DFT results

Q: What does r²SCAN+U give for the random-alloy phase of NiTa0.5Sb1.5O6 in P42/mnm, #136?
A: The mixing enthalpy is 5.1 meV per atom, the regular-solution interaction parameter is 0.122 eV per shared site, the net spin moment ms is 0.00 μB per atom, the density is 7.02 g cm⁻³ and the unit-cell volume increase over the Vegard value is 0.2 %.

Task: estimate the r²SCAN+rVV10 result for the random-alloy phase of In0.733La0.267Te in Fm-3m, #225.
Answer: mixing enthalpy -6.7 meV per atom, regular-solution interaction parameter -0.069 eV per shared site, density 6.25 g cm⁻³ and unit-cell volume increase over the Vegard value 7.8 %

Q: What does r2SCAN give for the random-alloy phase of ScV0.75As0.25O4 in I41/amd, #141?
A: The mixing enthalpy is -0.3 meV per atom, the regular-solution interaction parameter is -0.008 eV per shared site, the density is 3.93 g cm⁻³ and the unit-cell volume increase over the Vegard value is 0.0 %.

Task: estimate the r2SCAN result for the random-alloy phase of CdSiAs0.75P1.25 in I-42d, #122.
Answer: mixing enthalpy 5.1 meV per atom, regular-solution interaction parameter 0.044 eV per shared site, density 4.40 g cm⁻³ and unit-cell volume increase over the Vegard value -0.1 %

Q: What does r2SCAN give for the random-alloy phase of ZrZn0.5V1.5 in Fd-3m, #227?
A: The mixing enthalpy is -4.2 meV per atom, the regular-solution interaction parameter is -0.033 eV per shared site, the net spin moment ms is 0.06 μB per atom, the density is 6.52 g cm⁻³ and the unit-cell volume increase over the Vegard value is -0.7 %.

Q: What does r2SCAN give for a random alloy of Ba2Sn0.722Zr0.278O4 in I4/mmm?
A: The mixing enthalpy is -2.7 meV per atom, the regular-solution interaction parameter is -0.093 eV per shared site, the density is 6.44 g cm⁻³ and the unit-cell volume increase over the Vegard value is -0.1 %.

Task: estimate the r2SCAN result for the random-alloy phase of Mn0.75Sc0.25IrSi in Pnma, #62.
Answer: mixing enthalpy 18.9 meV per atom, regular-solution interaction parameter 0.302 eV per shared site, density 10.28 g cm⁻³ and unit-cell volume increase over the Vegard value 0.4 %

Q: What does r2SCAN give for a random alloy of Y0.246Ho0.754N in Fm-3m?
A: The mixing enthalpy is 0.8 meV per atom, the regular-solution interaction parameter is 0.009 eV per shared site, the density is 9.26 g cm⁻³ and the unit-cell volume increase over the Vegard value is 0.0 %.

Task: estimate the r2SCAN result for the random-alloy phase of Ta1.5V0.5GaC in P63/mmc, #194.
Answer: mixing enthalpy 13.6 meV per atom, regular-solution interaction parameter 0.145 eV per shared site, density 11.53 g cm⁻³ and unit-cell volume increase over the Vegard value 0.7 %

Q: What does r2SCAN give for the random-alloy phase of Lu0.65Bi0.35VO4 in I41/a, #88?
A: The mixing enthalpy is 5.6 meV per atom, the regular-solution interaction parameter is 0.146 eV per shared site, the density is 7.09 g cm⁻³ and the unit-cell volume increase over the Vegard value is 0.0 %.

Q: What does r²SCAN+rVV10 give for a random alloy of Mo0.75Nb0.25Se2 in R3m?
A: The mixing enthalpy is 7.1 meV per atom, the regular-solution interaction parameter is 0.114 eV per shared site, the net spin moment ms is 0.03 μB per atom, the density is 6.73 g cm⁻³ and the unit-cell volume increase over the Vegard value is -1.3 %.

Q: What does r²SCAN+rVV10 give for the random-alloy phase of Pt0.75Mo0.25Se2 in P-3m1, #164?
A: The mixing enthalpy is 22.9 meV per atom, the regular-solution interaction parameter is 0.367 eV per shared site, the net spin moment ms is 0.00 μB per atom, the density is 8.33 g cm⁻³ and the unit-cell volume increase over the Vegard value is 3.0 %.